Computed values

With DFT (r2SCAN), we obtain for orthorhombic magnesium cadmium sulfide Mg₂CdS₃ (010) (Fdd2, No. 43) (6.0-Å-thick slab) a γ_surf of 0.61 J m-2.